First-principles data

Q: What does RPBE//rev-vdW-DF2 give for the reaction RuCl2(CO)3* + AlCl2* → RuCl(CO)3* + AlCl3* on Al-terminated RuAl(100) (remark: no saddle, as the path falls straight to the products)?
A: The proposed-path barrier height with the reactants adsorbed far apart as the zero of energy is 0.27 eV.

Q: What does r²SCAN+rVV10//rev-vdW-DF2 give for the reaction HCl* + O* → OH* + Cl* on Mo(321) (remark: the same calculation in rev-vdW-DF2 missed its lab check; a lower minimum lies just before the saddle; no saddle was found on the path; the top lies below the separated reactants or products)?
A: The proposed-path barrier height with the reactants adsorbed far apart as the zero of energy is -0.07 eV.

Q: What does rev-vdW-DF2 give for the reaction Al(CH3)2Cl* + RhF6* → Al(CH3)2ClF* + RhF5* on Al/Rh-terminated RhAl(110) (remark: this method missed its lab check; no saddle, as the path falls straight to the products; further bonds break past the saddle; the top lies below the separated reactants or products)?
A: The proposed-path barrier height with the reactants adsorbed far apart as the zero of energy is -1.29 eV.

Task: estimate the RPBE//rev-vdW-DF2 result for the step in which adsorbed AlH(CH<sub>3</sub>)<sub>2</sub>I and adsorbed TaI<sub>4</sub> react to give adsorbed Ta(CH<sub>3</sub>)I<sub>4</sub> and adsorbed AlH(CH<sub>3</sub>)I on Al-terminated Al<sub>3</sub>Ta(110) (remark: a lower path, on which other bonds change too, may exist; no saddle, as the path falls straight to the products).
Answer: proposed-path barrier height with the reactants adsorbed far apart as the zero of energy 2.17 eV

Task: estimate the optB88-vdW//rev-vdW-DF2 result for the reaction Ru(MeCp)* + O* → Ru(cyclo[C(CH2)CHCHCHCH])* + OH* on Ru(0001) (remark: the same calculation in rev-vdW-DF2 missed its lab check; no saddle was found on the path).
Answer: proposed-path barrier height with the reactants adsorbed far apart as the zero of energy 1.53 eV

Q: What does RPBE//rev-vdW-DF2 give for the reaction NH<sub>3</sub>* + Cl* → NH<sub>2</sub>* + HCl* on the N/Ti-terminated TiN(100) surface (remark: freeing the products takes more than this barrier; a lower minimum lies just before the saddle; no saddle, and the path may rise further; a reactant or product has no intact minimum)?
A: The proposed-path barrier height with the reactants adsorbed far apart as the zero of energy is 1.88 eV.

Task: estimate the rev-vdW-DF2 result for the elementary step WBr* + H* → W* + HBr* on tetragonal WSi<sub>2</sub>(112) with Si termination (remark: this method missed its lab check; no saddle was found on the path).
Answer: proposed-path barrier height with the reactants adsorbed far apart as the zero of energy 2.86 eV

Q: What does rev-vdW-DF2 give for the elementary step MoCl* + H* → Mo* + HCl* on tetragonal MoSi<sub>2</sub>(112) with Si termination (remark: this method missed its lab check; no saddle was found on the path; the top lies below the separated reactants or products)?
A: The proposed-path barrier height with the reactants adsorbed far apart as the zero of energy is 2.37 eV.